Calculated properties

At the binary-encounter-Bethe (BEB) theory on G0W0 levels//ωB97X-D3(BJ) level, gaseous HfCp(OH) (name: (cyclopentadienyl)(hydroxo)hafnium) (remark: not checked against measurements; spin-contaminated) shows an electron-impact ionization rate coefficient (Maxwellian electrons, kT = 2 eV) of 2.9e-15 m³/s, an electron-impact ionization rate coefficient (Maxwellian electrons, kT = 3 eV) of 1.2e-14 m³/s, an electron-impact ionization rate coefficient (Maxwellian electrons, kT = 5 eV) of 4.8e-14 m³/s and an electron-impact ionization rate coefficient (Maxwellian electrons, kT = 10 eV) of 1.8e-13 m³/s.
At the r2SCAN ΔSCF on r2SCAN+rVV10 geometries level, a surface Al atom (bonded to 9 Al, and to Si of the adsorbate; 0.2 Å above the adsorbate-free surface's top heavy atom) beside the adsorbed product of the step SiH3(NiPr2) → SiH3* + NiPr2* on bare Al(111) (coverage 0.91 per nm²) (remark: its lab check passed, but had no case like this; the product may have lower forms) shows a core-level Al 2p3/2 binding energy (from the Fermi level, calibrated to one measured line) of 72.50 eV, a core-level Al 2p3/2 binding-energy shift (relative to the substrate's own line) of -0.15 eV, an initial-state part of the Al 2p3/2 shift (relative to the substrate's own line) of -0.18 eV and a final-state (screening) part of the Al 2p3/2 shift (relative to the substrate's own line) of 0.03 eV.
According to DFT (r2SCAN), F-43m InAs containing 5.6×10²⁰ cm⁻³ of Sn_As defects (3.12% of As sites) (periodic neutral dopants, pristine r2SCAN+rVV10 cell) (remark: not checked against measurements) has a mean linear lattice strain if the cell were freed of 0.243 %, a linear lattice strain per dopant density of 4.37 Å³ and a computed change in the band gap from the dopants' lattice strain alone of -0.040 eV.
According to DFT (r2SCAN), a N atom occupying an O lattice site next to the O vacancy (N_O–V_O) in rhombohedral AlLaO3 (charge state +1) (remark: such values missed their lab check) has an initial-state O 1s binding-energy shift from the perfect crystal (one atom 2.3 Å from the defect's centre) of 0.25 eV, an initial-state O 1s binding-energy shift from the perfect crystal (one atom 2.4 Å from the defect's centre) of 0.19 eV, an initial-state O 1s binding-energy shift from the perfect crystal (one atom 2.9 Å from the defect's centre, the lower in value of 2 sorts there) of 0.32 eV, an initial-state O 1s binding-energy shift from the perfect crystal (one atom 2.9 Å from the defect's centre, the higher in value of 2 sorts there) of 0.41 eV, an initial-state O 1s binding-energy shift from the perfect crystal (one atom 3.0 Å from the defect's centre) of -0.03 eV and an initial-state O 1s binding-energy shift from the perfect crystal (one atom 3.2 Å from the defect's centre) of 0.33 eV.